Calculated properties

Q: What does MS1 give for CaO4Rb2Th [P2/m, #10]?
A: The calculated band-gap energy is 3.7 eV.

Task: estimate the hybrid DFT (HSE06) result for AgBa2Sb [Fm-3m, #225].
Answer: calculated band-gap energy 0.5 eV

Q: What does rVV10 give for Nb2Te [P4/nmm]?
A: The calculated band-gap energy is 0.0 eV.

Q: What does HISS give for Ga2In3P2Sb3 [C2, #5] ((010) in-plane biaxial strain of -0.8%)?
A: The calculated band-gap energy is 1.3 eV.

Q: What does hybrid DFT (HSE06) give for Pb3HgSe2Te2 [R3m]?
A: The calculated band-gap energy is 1.0 eV.

Q: What does hybrid DFT (HSE06) give for As4Ga5Sb [I-4m2, #119]?
A: The calculated band-gap energy is 1.0 eV.

Task: estimate the hybrid DFT (HSE06) result for Au2GeHgSSe2Te [P1, #1].
Answer: calculated band-gap energy 1.1 eV

Task: estimate the B3PW91 result for Cl6HgPdTl2 [C2/m, #12].
Answer: calculated band-gap energy 3.2 eV

Task: estimate the HSEsol result for Ga2Se2Te [I41md, #109] ([001] axis strained uniaxially by -3%).
Answer: calculated band-gap energy 2.5 eV

Q: What does WC give for S3Sc2 [R-3c, #167] ((11-20) in-plane biaxial strain of -0.8%)?
A: The calculated band-gap energy is 1.4 eV.
Experiment gives unstrained S3Sc2 (Fddd) a band gap of 2.78 eV.

Task: estimate the optB88-vdW result for orthorhombic N5Ta3.
Answer: calculated band-gap energy 1.3 eV

Q: What does PBEsol+D3(BJ) give for HgSe [P42/mnm] (on the lattice of HgS)?
A: The calculated band-gap energy is 0.0 eV.
In the lab, unstrained HgSe (F-43m) shows a band gap of 0.0 eV (zero-gap material).

Task: estimate the WC result for Co2HfGa [P4/mmm] (+3% biaxial strain in the (001) plane).
Answer: calculated band-gap energy 0.0 eV

Task: estimate the hybrid DFT (HSE06) result for BCTi2 [Amm2, #38].
Answer: calculated band-gap energy 0.0 eV

Task: estimate the revTPSS result for Ti2C [P-3m1].
Answer: calculated band-gap energy 0.0 eV

Q: What does DFT (r2SCAN) give for BaLi2Se2SnTe2 [Fmm2, #42] (fixed Li2SrSnTe2Se2 cell)?
A: The calculated band-gap energy is 1.4 eV.

Task: estimate the DFT-PBEsol result for HgMg6O7 [I4/mmm, #139].
Answer: calculated band-gap energy 0.0 eV

Task: estimate the WC result for Hg3SSe2 [P3m1, #156].
Answer: calculated band-gap energy 0.0 eV

Task: estimate the hybrid DFT (HSE06) result for Sn5GeSi3C3 [Cm] (+1% biaxial strain in the (010) plane).
Answer: calculated band-gap energy 0.0 eV

Q: What does HSE12s give for CuTi3 [Fm-3m, #225]?
A: The calculated band-gap energy is 0.0 eV.

Task: estimate the DFT (r2SCAN) result for Ge2InScSe5 [P3m1, #156] (fixed ScGe2BiSe5 cell).
Answer: calculated band-gap energy 0.0 eV

Q: What does r²SCAN-L give for Li2ZrF6 [P-31m]?
A: The calculated band-gap energy is 6.8 eV.

Q: What does r²SCAN+SOC give for AgAu5Sn2 [I4/mmm, #139]?
A: The calculated band-gap energy is 0.0 eV.

Q: What does BEEF-vdW give for VPbO2 [R-3m] (+1% uniaxial strain along [11-20])?
A: The calculated band-gap energy is 0.0 eV.